First-principles data

We ran r2SCAN + one-dimensional multiphonon theory with HSE06 coupling on Pt on Si's site in beta-Si3N4 [P63/m] (net spin 1 μB at charge +1 and 0 μB at charge 0) (remark: depends on where the coupling is taken; such values missed their lab check badly, and real capture can be far faster) and found that its σ$_{p}$(T = 300 K) for direct multiphonon capture of a hole at a defect of charge 0 is 1.7e-15 cm².

We ran transition-state theory on rev-vdW-DF2//r2SCAN+rVV10 on the reaction [C5H4N]* + Ru(EtCp)2 → EtCp* + [C5H4N]Ru(EtCp)* (Ru(EtCp)2 = bis(ethylcyclopentadienyl)ruthenium) at a full inhibitor layer of pyridine (bound by pyridine → C5H4N* + ½ H2; 4.5 per nm²) on clean (100)-oriented TiN surface (supercell area 1.78 nm², p$_{gas}$ = 10 Pa) (remark: not checked against measurements; from a constrained structure, not a true saddle; the final products' energy is unknown; with estimated vibrations) and found that its log10(r$_{net}$ / s⁻¹) per site at 150 °C, competing reactions neglected is -95.5, its log10(r$_{net}$ / s⁻¹) per site at 250 °C, competing reactions neglected is -77.4 and its log10(r$_{net}$ / s⁻¹) per site at 350 °C, competing reactions neglected is -65.1.